{"formula": "reaction (CH3)2NNH2* → CH3N(CH2)NH2* + H* on Mo(110) with 1.1 toluene per nm² preadsorbed", "case": "lateral cell area: 1.75 nm²", "xc": "rev-vdW-DF2", "remark": "this method missed its lab check on clean surfaces' barriers; the clean surface's cell may differ in width", "energy of the transition state less that on the clean surface, both relative to the gas [eV]": 0.19}
{"formula": "amorphous oxide with a metal composition of In:Ga:Zn = 1:4:1", "case": "O atom (neighbours Ga at 1.86 Å (which has 4 O), In at 2.05 Å (5 O), In at 2.16 Å (5 O)), sample 7, generated by quenching, no defect introduced, smeared by 1 eV, energy axis anchored to the peak position measured for ZnO", "xc": "r2SCAN with a full core hole", "remark": "not checked against measurements; a learned potential made the glass", "peak cross-section of the O K-edge absorption (1st of 4 peaks) [Mb]": 0.83, "peak cross-section of the O K-edge absorption (2nd of 4 peaks) [Mb]": 1.03, "peak cross-section of the O K-edge absorption (3rd of 4 peaks) [Mb]": 0.85, "peak cross-section of the O K-edge absorption (4th of 4 peaks) [Mb]": 0.49}
{"formula": "4H-silicon carbide", "sg": "P63mc, #186", "case": "P_Si–Ti_Si pair, 4H polytype, charge +1, on the Si site with 4 C at 1.88 to 1.89 Å, atom: Ti with 4 C at 1.99 to 2.05 Å, part of the defect", "xc": "r2SCAN ΔSCF", "remark": "such values missed their lab check, which had only other elements", "core-level Ti 2p binding-energy shift (relative to Ti on Si's site at charge 0) [eV]": 0.47, "initial-state part of the Ti 2p shift (relative to Ti on Si's site at charge 0) [eV]": 0.49, "final-state (screening) part of the Ti 2p shift (relative to Ti on Si's site at charge 0) [eV]": -0.02}
{"formula": "alpha-quartz GeO2", "sg": "P3121", "case": "F on O's site next to interstitial H, charge 0, C1 symmetry, atom: the defect's F, with 1 Ge and 1 H as neighbours", "xc": "DFT (r2SCAN)", "bond angle Ge-F-H [degrees]": 90}
{"formula": "aqueous-phase Si–N bond breaking by HF in silicon nitride modeled by the SiF3-NHSiH3 cluster", "case": "with 6 extra explicit water molecules and 1 M etchant, via an associative route", "xc": "r2SCAN-D4/SMD//B3LYP-D4", "remark": "this method missed its lab check; the change with temperature is unreliable; ωB97M-V's Si-N barriers are far below those from measured etch rates", "log10 of the Eyring rate per bond in s⁻¹ (80 °C, 1 mol/L of etchant)": 6.9}
{"formula": "a shorted capacitor of wurtzite Al0.67Sc0.33N (0001) between Pt(111) electrodes", "case": "8 cation planes thick, ordered alloy with zigzag chains of the rarer cation, fcc Pt strained to fit the film, abrupt single-domain model, with Hf in place of all the outermost cations at its top interface, polarized toward the top interface", "xc": "PBEsol on r2SCAN+rVV10 geometries", "remark": "the same calculation in HSE06 missed its lab check", "electron barrier (interface that the polarization points away from) [eV]": 1.29, "electron barrier (interface that the polarization points toward) [eV]": 0.75, "hole barrier (interface that the polarization points away from) [eV]": 1.26, "hole barrier (interface that the polarization points toward) [eV]": 1.80}
{"formula": "encounter complex in the gas-phase protolytic reaction of W(NH2)2Br3 with NH3 yielding W(NH2)3Br2 and HBr", "case": "2S+1 = 2", "xc": "ωB97M-V//ωB97X-D3(BJ)", "remark": "not checked against measurements; strong spin-orbit coupling is left out", "enthalpy at 298 K relative to the separated reactants [kJ/mol]": -105.1}
{"formula": "gas-phase reaction between SiH3N(CH3)2 and SiHCl yielding the insertion product CH3N(CH3)SiH2SiH2Cl", "xc": "transition-state theory with Eckart tunneling on r2SCAN-D4//ωB97X-D3(BJ)", "remark": "the same calculation in ωB97M-V missed its lab check on rates; overstated, as the saddle lies below the reactants; may be far slower at low pressure", "log10 of the rate constant in cm³ molecule⁻¹ s⁻¹ (100 °C, high-pressure limit)": -9.4, "log10 of the rate constant in cm³ molecule⁻¹ s⁻¹ (200 °C, high-pressure limit)": -9.5, "log10 of the rate constant in cm³ molecule⁻¹ s⁻¹ (300 °C, high-pressure limit)": -10.1, "log10 of the rate constant in cm³ molecule⁻¹ s⁻¹ (400 °C, high-pressure limit)": -10.8}